Crystal; Space group; Functional; Result
tetragonal Al₂Pt₉Ti; P4/mmm, No. 123; DFT-r2SCAN; "average volume of titanium atoms by Bader partitioning 8.6 Å³; average volume of platinum atoms by Bader partitioning 17.6 Å³; average volume of aluminum atoms by Bader partitioning 5.3 Å³"
Cs3K2HgF9; P-3m1; DFT-r2SCAN; magnetic moment 0.13 μB per atom